Relaxed structures from a DFT study of Re on Si's site at the 30° Shockley partial in Si (Fd-3m)

They can include metastable forms and reference structures, such as a clean host or a free molecule. Learned potentials proposed many of the starting structures, and made any amorphous part.

The defect in the dipole's cell (ReSi575, charge +1, net moment 2 μB), relaxed in r2SCAN:
576
Lattice="20.5541 -18.8822 0.9265 19.5229 18.8822 -0.7957 0 0 15.3992" pbc="T T T"
Si 11.993 9.028 -0.318
Si 27.575 9.814 -0.267
Si 16.503 5.89 -0.151
Si 25.389 6.67 -0.164
Si 25.367 9.019 -0.181
Si 14.226 9.829 -0.217
Si 14.243 12.205 -0.213
Si 16.556 3.534 -0.08
Si 23.234 3.53 -0.054
Si 23.179 5.883 -0.117
Si 18.728 6.67 -0.12
Si 18.707 9.027 -0.142
Si 20.931 9.807 -0.135
Si 20.938 12.164 -0.113
Si 23.158 12.948 -0.135
Si 16.489 12.966 -0.135
Si 16.537 15.328 -0.076
Si 23.19 15.305 -0.075
Si 21.026 2.741 -0.036
Si 18.782 16.112 -0.038
Si 12.384 -0.411 0.143
Si 18.927 -0.396 0.089
Si 14.558 0.39 0.073
Si 21.136 0.388 0.076
Si 19.056 -2.748 0.186
Si 12.425 -2.778 0.267
Si 25.76 -2.754 0.277
Si 28.09 -6.669 0.414
Si 10.291 -6.034 0.434
Si 10.286 -3.725 0.435
Si 30.325 -5.853 0.515
Si 30.339 -3.466 0.475
Si 8.053 -6.733 0.552
Si 5.875 -2.776 0.666
Si 32.596 -2.7 0.81
Si 5.948 -0.394 0.839
Si 3.782 0.408 0.923
Si 39.488 -0.399 1.02
Si 37.276 0.404 1.042
Si 32.779 -0.346 1.204
Si 4.062 2.761 1.153
Si 6.332 3.526 1.239
Si 6.377 5.891 1.317
Si 33.11 3.623 1.425
Si 33.136 5.958 1.479
Si 8.627 6.643 1.519
Si 28.699 6.731 1.631
Si 28.691 9.066 1.641
Si 10.877 9.834 1.582
Si 9.184 -0.623 1.716
Si 10.953 2.693 1.681
Si 30.909 2.883 1.691
Si 13.139 5.879 1.682
Si 15.355 9.038 1.723
Si 13.178 3.516 1.765
Si 26.548 3.546 1.814
Si 19.847 5.883 1.815
Si 26.508 5.899 1.753
Si 15.368 6.674 1.754
Si 22.065 6.665 1.809
Si 22.04 9.018 1.789
Si 17.588 9.815 1.776
Si 24.256 9.799 1.753
Si 24.254 12.149 1.773
Si 17.602 12.175 1.793
Si 19.832 12.956 1.817
Si 17.687 2.747 1.87
Si 24.353 2.745 1.875
Si 19.905 3.529 1.879
Si 19.879 15.314 1.879
Si 22.106 16.106 1.871
Si 15.608 -0.397 2.047
Si 22.277 -0.401 2
Si 28.822 -0.387 2.004
Si 11.247 0.367 2.039
Si 17.817 0.395 2.014
Si 24.479 0.393 1.981
Si 17.949 -16.119 2.075
Si 20.179 -15.323 2.062
Si 20.236 -12.965 2.143
Si 20.183 -3.534 2.121
Si 15.732 -2.751 2.132
Si 22.4 -2.754 2.132
Si 15.825 -12.151 2.198
Si 22.468 -12.182 2.163
Si 15.826 -9.803 2.227
Si 22.486 -9.822 2.196
Si 18.042 -9.022 2.191
Si 24.719 -9.045 2.246
Si 18.019 -6.67 2.181
Si 24.709 -6.683 2.229
Si 13.575 -5.901 2.243
Si 20.237 -5.889 2.174
Si 13.532 -3.548 2.193
Si 26.905 -3.536 2.239
Si 26.94 -5.898 2.31
Si 9.169 -2.884 2.326
Si 29.126 -2.715 2.32
Si 30.881 0.616 2.274
Si 29.202 -9.857 2.405
Si 11.391 -9.057 2.35
Si 11.378 -6.72 2.372
Si 31.453 -6.667 2.469
Si 6.944 -5.961 2.497
Si 6.96 -3.62 2.542
Si 33.698 -5.902 2.645
Si 33.745 -3.538 2.709
Si 7.247 0.362 2.693
Si 36.009 -2.77 2.795
Si 2.7 -0.406 2.832
Si 0.505 0.4 2.865
Si 36.274 -0.413 2.991
Si 34.113 0.398 3.046
Si 7.476 2.702 3.148
Si 34.203 2.771 3.288
Si 32.032 6.729 3.423
Si 9.748 3.429 3.536
Si 9.754 5.82 3.478
Si 11.995 9.025 3.533
Si 29.793 3.727 3.573
Si 29.795 6.034 3.559
Si 11.989 6.645 3.58
Si 14.233 9.81 3.641
Si 27.582 9.817 3.593
Si 14.324 2.738 3.732
Si 27.66 2.769 3.737
Si 16.496 5.891 3.701
Si 23.186 5.885 3.735
Si 18.724 6.67 3.731
Si 25.396 6.677 3.684
Si 18.705 9.028 3.707
Si 25.37 9.027 3.67
Si 20.931 9.81 3.715
Si 14.257 12.176 3.653
Si 20.94 12.168 3.736
Si 16.496 12.953 3.725
Si 23.165 12.951 3.713
Si 21.033 2.744 3.816
Si 16.549 3.532 3.773
Si 23.241 3.531 3.796
Si 16.552 15.312 3.791
Si 23.208 15.309 3.772
Si 18.789 16.106 3.822
Si 18.969 -0.392 3.935
Si 21.176 0.392 3.925
Si 27.701 0.404 3.899
Si 21.271 -16.117 3.978
Si 16.885 -15.308 4.028
Si 23.515 -15.325 4.011
Si 19.064 -2.746 4.036
Si 12.232 -0.426 4.049
Si 25.533 -0.402 3.95
Si 14.449 0.388 3.954
Si 16.921 -12.952 4.102
Si 23.575 -12.965 4.09
Si 19.141 -12.169 4.078
Si 19.149 -9.813 4.111
Si 21.372 -9.033 4.118
Si 21.353 -6.676 4.107
Si 16.908 -5.887 4.107
Si 23.579 -5.9 4.138
Si 16.855 -3.535 4.057
Si 23.529 -3.544 4.078
Si 12.419 -2.772 4.124
Si 25.749 -2.75 4.124
Si 25.818 -12.192 4.159
Si 12.513 -9.824 4.245
Si 25.844 -9.824 4.184
Si 14.719 -9.022 4.162
Si 14.698 -6.673 4.156
Si 28.085 -9.046 4.302
Si 28.094 -6.667 4.258
Si 10.246 -5.91 4.293
Si 10.226 -3.549 4.299
Si 30.348 -3.458 4.298
Si 8.047 -6.72 4.41
Si 30.332 -5.847 4.354
Si 5.914 -2.798 4.51
Si 32.635 -2.739 4.63
Si 6.116 -0.434 4.63
Si 3.902 0.388 4.731
Si 30.946 0.611 4.731
Si 33.004 -0.406 4.948
Si 39.506 -0.408 4.92
Si 37.326 0.402 4.96
Si 4.077 2.752 4.994
Si 6.343 3.515 5.073
Si 33.144 3.624 5.237
Si 6.384 5.883 5.159
Si 33.149 5.96 5.316
Si 30.951 2.864 5.385
Si 8.631 6.64 5.364
Si 10.875 9.837 5.43
Si 10.924 2.679 5.546
Si 13.129 5.868 5.536
Si 28.701 6.731 5.517
Si 28.693 9.066 5.513
Si 13.162 3.5 5.619
Si 26.507 5.904 5.608
Si 15.362 6.666 5.611
Si 15.354 9.031 5.584
Si 22.038 9.019 5.639
Si 17.588 9.808 5.63
Si 24.254 9.799 5.605
Si 24.248 12.147 5.629
Si 29.014 -0.355 5.741
Si 17.691 2.749 5.717
Si 24.355 2.745 5.732
Si 19.908 3.531 5.728
Si 26.549 3.552 5.654
Si 19.848 5.885 5.665
Si 22.066 6.666 5.657
Si 17.606 12.168 5.652
Si 19.837 12.954 5.67
Si 19.887 15.311 5.734
Si 22.116 16.106 5.718
Si 17.841 0.397 5.839
Si 17.965 -16.113 5.931
Si 20.189 -15.315 5.92
Si 15.642 -0.397 5.855
Si 22.273 -0.4 5.885
Si 24.476 0.394 5.877
Si 20.241 -12.958 5.995
Si 22.47 -12.173 6.016
Si 15.835 -12.146 6.042
Si 22.49 -9.814 6.046
Si 18.045 -9.02 6.042
Si 18.019 -6.668 6.035
Si 20.237 -5.888 6.026
Si 13.538 -3.551 6.042
Si 20.183 -3.533 5.974
Si 15.737 -2.751 5.974
Si 22.4 -2.754 5.985
Si 11.091 0.348 5.989
Si 15.829 -9.798 6.076
Si 24.724 -9.036 6.097
Si 24.719 -6.673 6.076
Si 13.581 -5.903 6.085
Si 26.926 -3.517 6.076
Si 29.16 -2.693 6.149
Si 11.392 -9.058 6.174
Si 11.382 -6.723 6.172
Si 26.954 -5.885 6.153
Si 29.203 -9.859 6.253
Si 31.448 -6.662 6.317
Si 9.142 -2.873 6.305
Si 6.938 -5.964 6.361
Si 6.942 -3.625 6.426
Si 33.698 -5.915 6.497
Si 33.749 -3.554 6.557
Si 36.005 -2.771 6.649
Si 7.083 0.391 6.645
Si 2.761 -0.405 6.65
Si 0.565 0.398 6.709
Si 36.218 -0.408 6.868
Si 34.044 0.435 6.9
Si 9.138 -0.62 6.957
Si 7.445 2.721 7.018
Si 34.189 2.79 7.132
Si 9.746 5.827 7.332
Si 32.043 6.731 7.263
Si 9.731 3.439 7.392
Si 29.858 3.566 7.373
Si 29.847 5.921 7.395
Si 11.985 6.647 7.43
Si 11.993 9.027 7.382
Si 25.389 6.673 7.536
Si 25.366 9.021 7.522
Si 14.229 9.819 7.498
Si 27.577 9.81 7.452
Si 14.249 12.191 7.518
Si 14.335 2.737 7.579
Si 27.678 2.777 7.572
Si 16.554 3.535 7.621
Si 23.238 3.531 7.646
Si 16.501 5.892 7.552
Si 23.18 5.884 7.587
Si 18.727 6.671 7.582
Si 18.706 9.028 7.561
Si 20.93 9.808 7.567
Si 20.936 12.165 7.591
Si 23.157 12.949 7.567
Si 16.494 12.957 7.577
Si 16.547 15.316 7.648
Si 23.189 15.305 7.63
Si 27.912 0.443 7.701
Si 21.029 2.742 7.668
Si 18.79 16.108 7.674
Si 21.286 -16.116 7.828
Si 12.382 -0.411 7.843
Si 18.934 -0.394 7.798
Si 25.69 -0.397 7.781
Si 14.555 0.39 7.773
Si 21.147 0.39 7.788
Si 16.883 -15.308 7.878
Si 23.527 -15.326 7.855
Si 23.581 -12.966 7.935
Si 19.141 -12.168 7.929
Si 16.848 -3.532 7.909
Si 23.544 -3.533 7.924
Si 19.058 -2.747 7.887
Si 16.921 -12.951 7.951
Si 25.824 -12.197 8.004
Si 19.152 -9.811 7.962
Si 25.847 -9.827 8.031
Si 14.716 -9.025 8.012
Si 21.376 -9.029 7.969
Si 14.689 -6.676 8.008
Si 21.362 -6.671 7.956
Si 16.901 -5.886 7.959
Si 23.589 -5.892 7.986
Si 12.424 -2.778 7.967
Si 25.774 -2.75 7.968
Si 12.501 -9.807 8.092
Si 28.093 -6.666 8.106
Si 10.29 -6.033 8.136
Si 10.284 -3.724 8.136
Si 30.336 -3.448 8.147
Si 28.086 -9.047 8.15
Si 30.327 -5.842 8.206
Si 8.053 -6.735 8.263
Si 5.874 -2.775 8.369
Si 32.624 -2.766 8.476
Si 5.944 -0.394 8.544
Si 3.778 0.407 8.633
Si 32.988 -0.441 8.784
Si 39.526 -0.406 8.761
Si 37.329 0.4 8.808
Si 4.061 2.761 8.857
Si 6.33 3.527 8.94
Si 6.376 5.891 9.018
Si 33.16 3.626 9.103
Si 33.151 5.963 9.162
Si 8.626 6.644 9.219
Si 30.971 2.86 9.314
Si 28.725 6.682 9.339
Si 10.875 9.836 9.279
Si 9.182 -0.623 9.414
Si 10.951 2.693 9.38
Si 13.137 5.879 9.382
Si 15.354 9.036 9.435
Si 28.704 9.035 9.353
Si 13.176 3.516 9.464
Si 26.557 3.553 9.49
Si 19.846 5.883 9.516
Si 26.516 5.903 9.454
Si 15.367 6.672 9.46
Si 22.063 6.666 9.509
Si 22.039 9.019 9.49
Si 17.587 9.814 9.482
Si 24.255 9.799 9.455
Si 24.254 12.149 9.475
Si 17.601 12.174 9.506
Si 19.832 12.955 9.524
Si 31.091 0.552 9.623
Si 17.685 2.746 9.57
Si 24.364 2.744 9.576
Si 19.903 3.529 9.579
Si 19.878 15.312 9.592
Si 22.106 16.106 9.578
Si 15.604 -0.398 9.746
Si 22.31 -0.4 9.709
Si 28.94 -0.398 9.734
Si 11.245 0.367 9.738
Si 17.811 0.394 9.713
Si 24.534 0.393 9.682
Si 17.963 -16.114 9.781
Si 20.189 -15.32 9.768
Si 20.241 -12.962 9.844
Si 20.189 -3.531 9.82
Si 15.73 -2.752 9.831
Si 22.412 -2.753 9.831
Si 22.471 -12.179 9.864
Si 15.838 -12.147 9.894
Si 15.83 -9.799 9.925
Si 22.489 -9.819 9.896
Si 18.047 -9.019 9.89
Si 24.723 -9.043 9.945
Si 18.023 -6.667 9.88
Si 24.714 -6.68 9.926
Si 13.575 -5.904 9.943
Si 20.242 -5.886 9.873
Si 13.531 -3.55 9.893
Si 26.916 -3.536 9.927
Si 11.394 -9.062 10.048
Si 26.948 -5.9 10.006
Si 9.169 -2.882 10.026
Si 29.149 -2.737 10.031
Si 29.201 -9.856 10.105
Si 11.378 -6.723 10.071
Si 31.446 -6.664 10.167
Si 6.944 -5.958 10.201
Si 6.96 -3.619 10.244
Si 33.684 -5.882 10.362
Si 33.709 -3.508 10.444
Si 7.25 0.364 10.393
Si 35.985 -2.766 10.501
Si 2.704 -0.407 10.552
Si 0.51 0.399 10.6
Si 36.208 -0.408 10.718
Si 34.014 0.398 10.801
Si 7.476 2.704 10.848
Si 34.198 2.769 10.989
Si 32.048 6.711 11.117
Si 9.748 3.43 11.236
Si 9.753 5.822 11.178
Si 11.992 9.029 11.233
Si 29.847 3.596 11.272
Si 29.833 5.956 11.272
Si 11.989 6.647 11.279
Si 14.226 9.822 11.346
Si 27.587 9.807 11.29
Si 14.321 2.737 11.431
Si 27.652 2.79 11.437
Si 16.496 5.887 11.401
Si 23.187 5.884 11.432
Si 18.722 6.668 11.431
Si 25.398 6.673 11.385
Si 18.705 9.026 11.409
Si 25.372 9.024 11.37
Si 20.93 9.809 11.416
Si 14.242 12.195 11.364
Si 20.942 12.167 11.437
Si 16.485 12.965 11.429
Si 23.166 12.951 11.414
Si 21.035 2.743 11.513
Si 16.547 3.529 11.472
Si 23.243 3.53 11.493
Si 16.528 15.326 11.501
Si 23.211 15.309 11.474
Si 18.772 16.108 11.526
Si 18.967 -0.395 11.628
Si 21.175 0.39 11.615
Si 27.769 0.431 11.619
Si 21.27 -16.117 11.687
Si 16.882 -15.308 11.73
Si 23.514 -15.325 11.715
Si 19.064 -2.749 11.734
Si 12.23 -0.428 11.748
Si 25.58 -0.42 11.67
Si 14.444 0.387 11.652
Si 16.92 -12.953 11.803
Si 23.574 -12.966 11.792
Si 19.141 -12.168 11.779
Si 19.15 -9.811 11.812
Si 21.375 -9.03 11.818
Si 21.358 -6.672 11.807
Si 16.907 -5.891 11.806
Si 23.588 -5.896 11.838
Si 16.853 -3.538 11.756
Si 23.54 -3.537 11.778
Si 12.418 -2.773 11.823
Si 25.777 -2.767 11.829
Si 25.816 -12.193 11.86
Si 12.509 -9.835 11.943
Si 25.841 -9.827 11.885
Si 14.717 -9.031 11.861
Si 14.695 -6.68 11.855
Re 30.252 0.96 11.866
Si 28.08 -9.051 12.004
Si 28.086 -6.674 11.96
Si 10.247 -5.913 11.992
Si 10.226 -3.551 11.998
Si 30.333 -3.488 12.007
Si 8.049 -6.727 12.108
Si 30.319 -5.865 12.058
Si 5.915 -2.794 12.21
Si 32.536 -2.601 12.315
Si 6.125 -0.432 12.332
Si 3.915 0.389 12.436
Si 32.446 -0.162 12.501
Si 39.454 -0.405 12.635
Si 37.25 0.403 12.688
Si 4.08 2.753 12.695
Si 6.345 3.516 12.774
Si 33.136 3.627 12.942
Si 6.385 5.884 12.859
Si 33.142 5.963 13.026
Si 8.631 6.642 13.065
Si 10.875 9.838 13.132
Si 10.925 2.68 13.245
Si 30.975 2.792 13.221
Si 13.129 5.869 13.235
Si 28.712 6.696 13.213
Si 28.7 9.043 13.199
Si 13.162 3.501 13.319
Si 26.509 5.897 13.306
Si 15.362 6.665 13.309
Si 15.353 9.03 13.279
Si 22.039 9.017 13.336
Si 17.587 9.81 13.328
Si 24.255 9.797 13.303
Si 24.251 12.146 13.327
Si 17.604 12.171 13.347
Si 17.69 2.747 13.414
Si 24.354 2.745 13.427
Si 19.906 3.529 13.424
Si 26.553 3.543 13.38
Si 19.848 5.883 13.362
Si 22.065 6.665 13.354
Si 19.835 12.955 13.368
Si 19.884 15.313 13.429
Si 22.114 16.106 13.415
Si 17.837 0.394 13.532
Si 17.944 -16.115 13.641
Si 20.175 -15.318 13.624
Si 15.639 -0.399 13.551
Si 22.266 -0.405 13.568
Si 29.104 -0.359 13.558
Si 24.469 0.393 13.57
Si 20.234 -12.96 13.697
Si 15.832 -12.151 13.744
Si 22.465 -12.174 13.717
Si 22.489 -9.813 13.747
Si 18.042 -9.023 13.741
Si 18.018 -6.67 13.734
Si 20.236 -5.89 13.725
Si 13.537 -3.554 13.741
Si 20.182 -3.535 13.671
Si 15.736 -2.753 13.672
Si 22.401 -2.756 13.683
Si 11.094 0.348 13.689
Si 15.826 -9.802 13.778
Si 24.724 -9.035 13.798
Si 24.721 -6.669 13.78
Si 13.58 -5.907 13.784
Si 26.933 -3.51 13.795
Si 11.393 -9.067 13.873
Si 11.382 -6.729 13.87
Si 26.958 -5.883 13.859
Si 29.184 -2.708 13.877
Si 29.202 -9.858 13.954
Si 31.441 -6.663 14.02
Si 9.144 -2.873 14.004
Si 6.938 -5.961 14.054
Si 6.944 -3.623 14.122
Si 33.668 -5.85 14.185
Si 33.683 -3.46 14.241
Si 35.955 -2.741 14.344
Si 2.759 -0.406 14.342
Si 7.091 0.392 14.344
Si 0.56 0.399 14.396
Si 35.997 -0.367 14.541
Si 33.725 0.45 14.557
Si 9.143 -0.621 14.659
Si 7.449 2.722 14.718
Si 34.134 2.775 14.858
Si 9.748 5.828 15.032
Si 32.034 6.728 14.975
Si 9.734 3.44 15.092
Si 29.842 3.576 15.141
Si 29.834 5.928 15.115
Si 11.986 6.648 15.13
Si 14.336 2.737 15.277
Si 27.668 2.757 15.296
Si 27.837 0.407 15.401
Si 21.282 -16.117 15.525
Si 25.628 -0.405 15.479
Si 16.844 -15.32 15.582
Si 23.524 -15.327 15.553
Si 23.579 -12.967 15.635
Si 19.129 -12.175 15.63
Si 16.846 -3.534 15.607
Si 23.534 -3.54 15.627
Si 16.904 -12.962 15.656
Si 25.823 -12.198 15.704
Si 19.145 -9.817 15.662
Si 25.845 -9.829 15.732
Si 14.712 -9.027 15.713
Si 21.37 -9.034 15.669
Si 14.687 -6.678 15.708
Si 21.356 -6.676 15.656
Si 16.899 -5.888 15.658
Si 23.583 -5.898 15.688
Si 12.498 -9.809 15.796
Si 28.084 -9.049 15.852
